DFT results

PdSe₂F (No. 20) by GGA-PBEsol -> volume 18 Å³/atom
CuZn₂GaS₄ (No. 121) by HSE06 -> calculated smallest direct gap 2.653 eV